| Formula | Symmetry | Case | Method | Volume per atom [Å3/atom] |
|---|---|---|---|---|
| Ba1 Na2 O4 Pt1 | I-4m2, no. 119 | - | r2SCAN | 15.3 |
| Ru2 Si1 Zr1 | Fm-3m, no. 225 | at p = 1.5 GPa | AM05 | 14.4 |
| Fe1 Ir3 | P2/m, no. 10 | - | SevenNet-l3i5 (machine-learned potential) | 13.8 |
| Na1 O2 Tb1 | I41/amd, no. 141 | -0.5% equibiaxial strain in (001) | PBEsol | 13.6 |
| Pt1 Rh2 Ru1 | I-4m2, no. 119 | - | HSEsol | 13.5 |
| Co2 P1 Si1 Y1 | I4mm, no. 107 | - | r2SCAN+rVV10 | 14.0 |
| B1 Rh1 | P63/mmc, no. 194 | - | PBEsol | 10.0 |
| Ga3 In1 P1 Sb3 | Pmm2, no. 25 | - | r2SCAN | 28.0 |
| ordered Hg0.6Cd0.4Se | R3m, no. 160 | - | SevenNet-0 (machine-learned potential) | 30.5 |
| Li1 O2 Rb1 Zn1 | P3m1, no. 156 | - | MACE-MPA-0 (machine-learned potential) | 14.1 |
| SrCa3Rh | Pm-3m | - | r2SCAN | 36.1 |
| Cs2 O4 Te1 | I-42m, no. 121 | - | PBEsol | 33.0 |